[HSE06 hybrid DFT] Pt₅SnSb (space group P4/mmm): density of states within about 0.2 eV of the Fermi level = 0.294 states/eV per atom